Compound, Space group, Case, Theory, Electronic density of states near the Fermi level (within about 0.2 eV) [states/eV per atom], Degree of spin polarisation around E_F [%], Maximum spin magnetic moment on a single atom [μB], E(ε) − E(0) [meV atom⁻¹], "Average in-plane normal stress (+ tensile, − compressive) [GPa]"
CuMoFe2Pt4, P4/mmm, -0.75% biaxial strain in the (001) plane, HSE06 hybrid DFT, 0.376, -17.90, 3.530, 2.078, -3.131